[RPBE] B20 nickel monosilicide, (0 0 1) facet, slab thickness = 8.9 Å (remark: doubtful: it includes the strain energy of another functional's geometry): surface formation energy = 0.73 J/m^2
[r2SCAN+rVV10] Ge2 Sb2 Sn1 Te6 [Cm, #8], germanium-site gallium (site 1 of 2), site fraction 1/6: lattice parameter a = 7.337 angstrom, unit cell dimension b = 4.230 angstrom, length of lattice vector c = 21.72 angstrom, mean dopant-site bond length (CN = 3) = 2.865 angstrom, relative change in volume per atom = -0.536 %
[PBE] OsRuAs4 [P2/m], neutral As vacancy (next to 1 As, 2 Os and 1 Ru), 24-atom cell: average nearest-neighbor outward relaxation at the defect site = 0.164 angstrom, largest host-atom relaxation distance = 0.294 angstrom
[PBE] Ge2 O8 Ru1 Ti1 [Imm2, #44]: excess enthalpy over a mechanical mixture of Immm TiRu3O8 and Immm TiGe3O8 = 19.72 meV/atom
[PBE] Fe1 Se1 Te1 [Pmn2_1, #31], iron-site manganese, dopant: Mn, 25%: net spin magnetic moment per cell = 1 μ_B, largest local magnetic moment (spin contribution) = 1.422 μ_B
[r2SCAN] Ge1 Ni1 Pd1 Si1 [Pmc2_1, #26], (0 1 0) facet, slab thickness = 11.9 Å: density of states within about 0.2 eV of the Fermi energy = 0.432 states/eV per atom
[PBEsol] Nb2V2CN3 [Imm2], (100) surface, 5.7 Å film: electron work function = 4.07 eV
[PBEsol] ordered SnGe1.5Si0.5N4 [Cm, #8], germanium-site gallium (6-fold site), site fraction 1/6: lattice parameter a = 10.34 angstrom, unit cell dimension b = 5.935 angstrom, length of lattice vector c = 6.019 angstrom, mean dopant-site bond length (CN = 6) = 2.062 angstrom, relative change in volume per atom = 0.411 %
[PBE] B6 Mn1 Ti2 [R-3m, #166]: cell volume per atom = 8.3 Å3/atom
[PBEsol] Hf1 O6 Sn1 Zn2 [R3, #146]: calculated width of the largest electronic gap close to E_F = 2.393 eV, calculated occupied-unoccupied gap = 2.393 eV
[PET-OMAD-S (machine-learned potential)] ordered Hf0.25Zr0.25Ti0.5GeSi [C2, #5]: bulk modulus B = 123 GPa
[PET-OMat-S (machine-learned potential)] alpha-silicon nitride [P31c, #159], neutral nitrogen vacancy (site 1 of 4), nitrogen-rich, 28 atoms/cell: formation energy E_f = 5.19 eV